Computed values

scheelite-type F$_4$LiSc(001) surface, 12.5 Å film
functional: optPBE-vdW
conduction band minimum below the vacuum level: 3.42 eV

ITeV (No. 11), two-dimensional crystal, 2 layers
functional: HSE06+D3
magnetic moment per atom: 0.67 μ_B/atom

CoMoP(100) surface (No. 62), 11.5 Å film
functional: HISS
average DOS within approximately ±0.2 eV of the Fermi level: 0.401 states/eV per atom

Li$_2$NbO$_3$(010) surface (No. 12), 8.8 Å film
functional: BEEF-vdW
remark: doubtful: it includes the strain energy of another functional's geometry
surface energy per unit area: 1.52 J m⁻²

Ag$_4$Au(110) surface (No. 87), 9.1 Å film
functional: EAM (force field)
surface energy per unit area: 1.07 J m⁻²

K$_2$O$_4$U (No. 139), neutral potassium monovacancy, 35-atom cell
functional: PBEsol+U
remark: doubtful
cell spin magnetic moment: 0.935 μB

CN$_2$Na$_2$(100) surface (No. 12), 7.1 Å film
functional: r²SCAN
ionisation energy: 4.12 eV

GaIn$_3$N$_6$Sc$_2$ (No. 156)
functional: HSE06
cell parameter a: 3.217 angstrom
unit-cell edge length c: 15.55 angstrom

PbSSeSn (No. 6), two-dimensional crystal, 2 layers
functional: HISS
calculated E$_{gap}$: 0.42 eV

HfN$_2$V$_2$W(110) surface (No. 99), 6.5 Å film
functional: MS1
average DOS within approximately ±0.2 eV of the Fermi level: 0.604 states/eV per atom

FeNb$_2$TaZr$_2$ (No. 12)
functional: r²SCAN
density: 9.016 g cm⁻³
nearest-neighbor distance averaged over all atoms: 2.746 angstrom
cell parameter a: 8.808 angstrom
lattice parameter b: 5.582 angstrom
unit-cell edge length c: 5.222 angstrom
conventional unit-cell parameter β: 119.8 degrees

Ca$_3$Li$_4$N$_6$Si$_2$ (No. 12), neutral silicon-on-lithium antisite, 30-atom cell
functional: r²SCAN
average displacement of first-nearest-neighbor atoms away from the defect site: -0.045 angstrom
largest displacement magnitude among host-lattice atoms: 0.630 angstrom

AlFe$_4$Hf$_5$ (No. 123)
functional: HSE06
average DOS within approximately ±0.2 eV of the Fermi level: 0.284 states/eV per atom
maximum site-projected spin moment: 1.684 μB

Ba$_3$Hg$_{10}$In (No. 12), tin substituting for mercury (10-fold site), 1 in 20
functional: HSE06
substitutional energy: 0.05 eV

AlAsInP(100) surface (No. 25), 10.2 Å film
functional: LDA
conduction band minimum below the vacuum level: 4.33 eV

La$_{16}$Mg$_9$Y$_2$ (No. 8), far pair
functional: r²SCAN
shortest Y–Y distance: 5.371 angstrom

CdHgS$_2$ (No. 122), neutral copper in an interstitial position, 32-atom cell, from the pure elements
functional: LDA
remark: doubtful: it includes the strain energy of another functional's geometry
formation energy E$_f$: 1.09 eV

spinel Ga$_2$O$_4$Zn
functional: rSCAN
remark: doubtful: it includes the strain energy of another functional's geometry
enthalpy of formation: -2.03 eV per atom

SSb$_8$Se$_5$Te$_6$ (No. 8)
functional: rev-vdW-DF2
formation energy referenced to the R3m phases of Sb$_4$Se$_3$Te$_3$ and Sb$_4$S$_3$Te$_3$: -0.428 meV per atom

F$_6$Fr$_2$NaRh (No. 225), lead substituting for sodium, 1 in 4
functional: r2SCAN+rVV10
cell spin magnetic moment: 1 μB
maximum site-projected spin moment: 0.261 μB

PbTe$_2$(100) surface (No. 140), 10.3 Å film
functional: PBEsol
remark: doubtful
WF: 4.60 eV

Al$_4$Ni (No. 139)
functional: LDA
remark: doubtful
average DOS within approximately ±0.4 eV of the Fermi level: 0.384 states/eV per atom

Zr2Ti2C3 (C2/m), (010) surface, 8.1 Å film
functional: r²SCAN
nearest-neighbor distance averaged over all atoms: 2.112 angstrom
slab thickness between the outermost nuclei: 6.349 angstrom
shortest interatomic contact: 1.994 angstrom

Al$_2$As$_3$In$_4$P$_3$ (No. 146), neutral phosphorus monovacancy, 24-atom cell, from the pure elements
functional: PBEsol
formation energy E$_f$: 2.95 eV